DFT results

We ran SCAN on C15 HfV2 (Fd-3m) and found that its density of states within about 0.4 eV of the Fermi energy is 2.050 states/eV per atom.